First-principles data

Ti2VPtN in P4/mmm, -1.5% biaxial strain in the (110) plane
functional: PET-OMAD-S (machine-learned potential)
cell volume per atom: 12.5 Å³ per atom

ordered In0.5Ga0.5BAs2 in P1, +1.5% biaxial strain in the (001) plane
functional: GGA-PBEsol
cell volume per atom: 19.2 Å³ per atom